Calculated properties

| formula | space group | case | method | remark | result |
|---|---|---|---|---|---|
| MoRh3Zn2 (110) surface | #123 | 4.0-Å-thick slab | r2SCAN | - | workfunction 4.72 eV |
| BaSbAs | P3m1 | (11-20) surface, 12.0 Å film | rev-vdW-DF2 | - | D(E) averaged from about 0.2 eV below to about 0.2 eV above E_F 0.355 states/eV per atom |
| MoSi2-type Au2Al | #139 | iron replacing aluminum, substitution level 1/9 | PBEsol | - | substitution energy 1.40 eV |
| Sr2PtAl | #160 | neutral aluminum vacancy defect, 28-atom cell, chemical potentials of the pure elements | HSE06 | doubtful: it includes the strain energy of another functional's geometry | ΔE_f 1.05 eV |
| V2SnO6 | #8 | - | r2SCAN | - | maximum local spin moment 0.905 Bohr magnetons |
| VIr3In2 | #123 | - | SevenNet-0 (machine-learned potential) | - | elastic modulus C44 58.59 GPa; Poisson's ratio (Hill) 0.439; polycrystalline longitudinal sound velocity 3.865 km s⁻¹; transverse acoustic velocity v_T in polycrystalline form 1.276 km s⁻¹; elastic Debye temperature θ_D 170.0 K |
| CaRuP | - | slab cut parallel to the (100) plane, thickness ≈ 12 Å, indices referred to the ordered cell, La substituted for the outermost Ca | HSE06 | - | calculated band gap 0.00 eV |
| Ca2CdO3 | - | slab cut parallel to the (001) plane, t_film ≈ 10 Å, surface ∥ parent {110}_cubic, outermost Ca → Sr | HSE06 | - | calculated band gap 2.22 eV |
| Y3Pd2Al | #123 | - | PET-OMAD-S (machine-learned potential) | - | formation enthalpy -0.72 eV atom⁻¹ |
| In4GaAs5 | #8 | neutral indium vacancy defect (site 4 of 4), calculated in a cell of 30 atoms | MS1 | doubtful | total spin moment per cell 1.038 Bohr magnetons |
| Pt2Au | I4/mmm | - | MACE-MPA-0 (machine-learned potential) | - | formation enthalpy 0.05 eV atom⁻¹ |
| MgZn3O4 | #11 | nitrogen replacing oxygen (next to 3 Mg and 3 Zn), substitution level 1/16 | AM05+U | - | total spin moment per cell 0.997 Bohr magnetons; maximum local spin moment 0.398 Bohr magnetons |